Calculated properties

Calculations on Nb1 O12 Ta1 Y5 (space group C2) with MACE-MPA-0 (machine-learned potential) yield a bulk modulus K of 145 GPa.
With r2SCAN, we obtain for a Se dopant on an Ir site in Ir1 O2 (space group Pa3̄) (with 12.5% selenium) a density of states N(E) averaged over approximately E_F ± 0.4 eV of 0.550 states/eV per atom.
Calculations on Br6 Cs1 Rb1 Sn1 (space group F4̄3m) with MACE-MPA-0+D3(BJ) (machine-learned potential) yield a cell volume per atom of 35 Å^3/atom.
With MS-PBEl, we obtain for PdAu2 (space group R-3m) a calculated band gap E_g of 0.0 eV.
With r2SCAN+D3(BJ), we obtain for a neutral vacancy on the S sublattice (site 2 of 5) in Pt1 S10 Sn2 Zr2 (space group P3̄m1) (45 atoms per supercell) an average nearest-neighbor outward relaxation at the defect site of -0.011 angstrom and a maximum host-atom displacement of 0.093 angstrom.
With r2SCAN, we obtain for Au2 Rh1 Sr8 (space group C2/m) a density of states N(E) averaged over approximately E_F ± 0.4 eV of 0.675 states/eV per atom.
With rev-vdW-DF2, we obtain for the (100) facet of As1 S2 Y3 (space group Immm) (t_film = 3.9 Å) a calculated band gap E_g of 0.0 eV.
With HSE06, we obtain for a neutral vacancy on the Ga sublattice (site 2 of 4) in Ga4 N3 P1 (space group R3m) (vs. pure elements, 32 atoms/cell) (remark: doubtful: it includes the strain energy of another functional's geometry) a formation enthalpy of 5.6 eV.
With PET-OMAD-S (machine-learned potential), we obtain for Ga1 La2 Rh1 (space group P2₁/m) a cell volume per atom of 25 Å^3/atom.
With HSE06, we obtain for the (112̄0) facet of ordered Mg₀.₂₅Cd₀.₅Zn₀.₂₅S (space group R3m) (t_film = 6.0 Å) a surface energy of 0.5 J/m^2.
With HSE06, we obtain for the (001) facet of F6 Fe1 La1 (space group Fm3̄m) (t_film = 8.5 Å) a total magnetic moment per atom of 0.6 μB per atom.
With MS0, we obtain for Ge7 S1 Se2 Te4 (space group Cm) a calculated largest eigenvalue gap in the neighborhood of the Fermi level of 0.437 eV and a calculated E_LUMO − E_HOMO of 0.437 eV.